With PBEsol on HSE06 geometries, we obtain for an Os-on-Hf substitution in monoclinic hafnium(IV) oxide (space group P2<sub>1</sub>/c) (charge +2, spin 1, about C1 symmetry, nucleus: O with 1 Os at 1.93 Å and 2 Hf at 2.17 to 2.19 Å, 1.93 Å from the atom with the most spin) an isotropic hyperfine interaction with the oxygen-17 nucleus of -2.66 MHz, an A<sub>dip</sub>(¹⁷O) (A∥ = A<sub>iso</sub> + 2A_dip) of -10.4 MHz, a C<sub>Q</sub>(¹⁷O) of -5.38 MHz and a spin density integrated over the atom's Voronoi cell of 0.196 electrons.